Computed values

At the DFT-PBEsol level, Sc6Se5S [P-62m] shows a formation energy of -1.73 eV/atom. At the PET-OMat-S (machine-learned potential) level, GaAl<sub>2</sub>Sb<sub>3</sub> [No. 20] shows a formation energy of -0.14 eV/atom. According to PET-OMat-S (machine-learned potential), AgCuCdSnSe<sub>2</sub>S<sub>2</sub> [No. 1] has a formation energy of -0.36 eV/atom. At the vdW-DF-cx level, ilmenite-type NaNbO<sub>3</sub> shows a formation energy of -2.68 eV/atom. When NaNbO3 (orthorhombic, Pbcm) is measured, the formation enthalpy is -1287 kJ/mol (298 K). According to DFT-HSE06, Al<sub>6</sub>N<sub>2</sub>P<sub>3</sub>As [No. 156] has a formation energy of -0.63 eV/atom. According to DFT-r2SCAN, Ni<sub>5</sub>Pb [No. 65] has a formation energy of 0.17 eV/atom. At the DFT-HSE06 level, MgCdHgZnSe<sub>4</sub> [No. 6] shows a formation energy of -0.83 eV/atom. At the DFT (LDA) level, Y3Ag3ZrTe8 [R-3m] (remark: doubtful: it includes the strain energy of another functional's geometry) shows a formation energy of -0.81 eV/atom. According to DFT (LDA), KSeS<sub>7</sub> [No. 8] has a formation energy of -0.24 eV/atom. At the r2SCAN+D3(BJ) level, Zr3SnSe8 [R-3m] shows a formation energy of -1.24 eV/atom. According to DFT (LDA), Sr<sub>5</sub>Sb<sub>2</sub>OTe [No. 123] has a formation energy of -1.72 eV/atom. At the DFT-PBEsol level, ScNbV2P2 [I4mm] shows a formation energy of -1.06 eV/atom.